Computed values

Within DFT-LDA, Al2Fe5Cr [I4/mmm] (remark: doubtful: it includes the strain energy of another functional's geometry) is found to have a formation energy per atom of -0.17 eV per atom. Within r²SCAN+rVV10, Pt2SnSe6 [C2/m] (remark: doubtful: it includes the strain energy of another functional's geometry) is found to have a formation energy per atom of -0.47 eV per atom. GaCdIr2 [Fm-3m] was studied in PET-MAD-S 1.6 (machine-learned potential), where its formation energy per atom equals -0.04 eV per atom. ZrY2O3 [P-3m1] was studied in HSE06 hybrid DFT (remark: doubtful: it includes the strain energy of another functional's geometry), where its formation energy per atom equals -2.70 eV per atom. Within optB86b-vdW, W2IrCo2Si4 [P3m1] (remark: doubtful: it includes the strain energy of another functional's geometry) is found to have a formation energy per atom of -0.21 eV per atom. Within MACE-MPA-0 (machine-learned potential), Cr3Pt7 [C2/m] is found to have a formation energy per atom of -0.23 eV per atom. Within r2SCAN meta-GGA, RuTlCsF6 [F-43m] is found to have a formation energy per atom of -2.31 eV per atom. Li2CdGeS4 [I-42m] was studied in AM05, where its formation energy per atom equals -0.80 eV per atom. HgBa2As2 [Cmc2_1] was studied in r²SCAN+D3(BJ) (remark: doubtful: it includes the strain energy of another functional's geometry), where its formation energy per atom equals -1.09 eV per atom. Within mBEEF, Mg4Rh2NiAu [R-3m] (remark: doubtful: it includes the strain energy of another functional's geometry) is found to have a formation energy per atom of -0.56 eV per atom. Within rVV10, CTe2 [P42/mnm] is found to have a formation energy per atom of 1.11 eV per atom. Within MACE-MPA-0+D3(BJ) (machine-learned potential), Ti4Ca3SrO12 [Amm2] is found to have a formation energy per atom of -3.38 eV per atom.